First-principles data

With r2SCAN+U, we obtain for CaCoTeO6 (Cc) a bulk-to-shear modulus ratio of 1.94, a speed of longitudinal sound waves of 6.38 km/s, a vt of 3.52 km/s, an average speed of sound of 3.93 km/s, a Debye temperature of 508 K and a glass limit of κ_lat of 1.4 W m⁻¹ K⁻¹.

Calculations on LaScS3 (Pnma) with DFT (r2SCAN) yield a bulk-to-shear modulus ratio of 2.07, a speed of longitudinal sound waves of 5.66 km/s, a vt of 3.06 km/s, an average speed of sound of 3.42 km/s, a Debye temperature of 359 K and a glass limit of κ_lat of 0.81 W m⁻¹ K⁻¹.

Calculations on Ba2Ag2Ga (C2/m) with DFT (r2SCAN) yield a bulk-to-shear modulus ratio of 2.72, a speed of longitudinal sound waves of 2.71 km/s, a vt of 1.35 km/s, an average speed of sound of 1.51 km/s, a Debye temperature of 141 K and a glass limit of κ_lat of 0.30 W m⁻¹ K⁻¹.

Calculations on LiB6C (Amm2) with DFT (r2SCAN) yield a bulk-to-shear modulus ratio of 1.05, a speed of longitudinal sound waves of 14.0 km/s, a vt of 9.10 km/s, an average speed of sound of 9.98 km/s, a Debye temperature of 1523 K and a glass limit of κ_lat of 4.7 W m⁻¹ K⁻¹.

With DFT (r2SCAN), we obtain for AlTaO4 (I41/a) a bulk-to-shear modulus ratio of 3.06, a speed of longitudinal sound waves of 6.86 km/s, a vt of 3.27 km/s, an average speed of sound of 3.68 km/s, a Debye temperature of 516 K and a glass limit of κ_lat of 1.7 W m⁻¹ K⁻¹.

With DFT (r2SCAN), we obtain for CeNi4Si (Cmmm) (remark: metallic, and in good metals electrons carry most of the heat) a bulk-to-shear modulus ratio of 2.53, a speed of longitudinal sound waves of 5.59 km/s, a vt of 2.85 km/s, an average speed of sound of 3.19 km/s, a Debye temperature of 398 K and a glass limit of κ_lat of 1.1 W m⁻¹ K⁻¹.

Calculations on Zr7O8N4 (P1) with DFT (r2SCAN) yield a bulk-to-shear modulus ratio of 2.43, a speed of longitudinal sound waves of 7.54 km/s, a vt of 3.89 km/s, an average speed of sound of 4.35 km/s, a Debye temperature of 562 K and a glass limit of κ_lat of 1.6 W m⁻¹ K⁻¹.

With DFT (r2SCAN), we obtain for SmTiGe (P4/nmm) (remark: metallic, and in good metals electrons carry most of the heat) a bulk-to-shear modulus ratio of 1.55, a speed of longitudinal sound waves of 4.80 km/s, a vt of 2.83 km/s, an average speed of sound of 3.13 km/s, a Debye temperature of 333 K and a glass limit of κ_lat of 0.74 W m⁻¹ K⁻¹.

With DFT (r2SCAN), we obtain for La3Ag2In (P-3m1) (remark: metallic, and in good metals electrons carry most of the heat) a bulk-to-shear modulus ratio of 3.43, a speed of longitudinal sound waves of 3.16 km/s, a vt of 1.45 km/s, an average speed of sound of 1.63 km/s, a Debye temperature of 158 K and a glass limit of κ_lat of 0.36 W m⁻¹ K⁻¹.

With DFT (r2SCAN), we obtain for Ca3NiCu2Al6 (R-3m) (remark: metallic, and in good metals electrons carry most of the heat) a bulk-to-shear modulus ratio of 1.41, a speed of longitudinal sound waves of 6.57 km/s, a vt of 3.97 km/s, an average speed of sound of 4.39 km/s, a Debye temperature of 497 K and a glass limit of κ_lat of 1.2 W m⁻¹ K⁻¹.

Calculations on Pd8Al17Si4 (I41/a) with DFT (r2SCAN) (remark: metallic, and in good metals electrons carry most of the heat) yield a bulk-to-shear modulus ratio of 2.77, a speed of longitudinal sound waves of 5.86 km/s, a vt of 2.89 km/s, an average speed of sound of 3.25 km/s, a Debye temperature of 389 K and a glass limit of κ_lat of 1.1 W m⁻¹ K⁻¹.

With DFT (r2SCAN), we obtain for BaAl2GeS6 (P1) a bulk-to-shear modulus ratio of 1.91, a speed of longitudinal sound waves of 4.35 km/s, a vt of 2.41 km/s, an average speed of sound of 2.69 km/s, a Debye temperature of 279 K and a glass limit of κ_lat of 0.62 W m⁻¹ K⁻¹.